DFT results

| compound | space group | theory | remark | result |
|---|---|---|---|---|
| WSTe | R3m | PBE+D3(BJ) | - | lowest q = 0 optical phonon frequency ν<sub>opt</sub> (minus sign if imaginary) 152.1 cm^-1 |
| GaB<sub>2</sub>As<sub>2</sub>Sb | #156 | r²SCAN | - | modulus of rigidity (Hill average) 75.26 GPa; Young's modulus (Voigt–Reuss–Hill average) 179.5 GPa; C<sub>11</sub> 198.9 GPa; C<sub>12</sub> 45.90 GPa; C<sub>13</sub> 37.54 GPa |
| NiNb<sub>3</sub>Si<sub>4</sub> | #6 | MACE-MPA-0 (machine-learned potential) | without LO-TO splitting | maximum zone-center phonon frequency (no LO-TO splitting) 443 cm^-1 |
| GaAl7N8 | Pmm2 | TPSS | - | V/N 10.7 Å³/atom |